1. Ca1 Cu1 O1 S1 (space group No. 186): MACE-MPA-0 (machine-learned potential) energy of formation -1.58 eV per atom
2. Ag1 Al1 In1 Sc1 (space group No. 47): SCAN+rVV10 energy of formation -0.39 eV per atom
3. O6 Ru2 V1 (space group No. 136): DFT-LDA (remark: doubtful: it includes the strain energy of another functional's geometry) energy of formation -1.94 eV per atom
4. Ag1 K5 O2 Pd1 (space group No. 123): DFT (PBEsol) energy of formation -0.64 eV per atom
5. Ga1 In3 Sb4 (space group No. 121): DFT (PBEsol) (remark: doubtful: it includes the strain energy of another functional's geometry) energy of formation -0.08 eV per atom
6. C24H20ClNO2S2 (space group No. 2): rVV10 energy of formation -0.14 eV per atom
7. Nb2Ru5Al (space group Pmmm): DFT (PBEsol) energy of formation -0.25 eV per atom
8. Au4 Bi4 Sr1 (space group No. 87): PET-OMat-S (machine-learned potential) energy of formation -0.25 eV per atom
9. S2 Se4 Ta1 Te2 W3 (space group No. 156): rev-vdW-DF2 energy of formation -0.55 eV per atom
10. Ba1 S4 Sr1 Tl4 (space group No. 10): N12 (remark: doubtful: it includes the strain energy of another functional's geometry) energy of formation -0.94 eV per atom
11. Fe1 Lu4 Zn3 (space group No. 123): DFT-LDA (remark: doubtful: it includes the strain energy of another functional's geometry) energy of formation -0.27 eV per atom
12. Zn8Se3Te5 (space group P3m1): WC (remark: doubtful: it includes the strain energy of another functional's geometry) energy of formation -0.37 eV per atom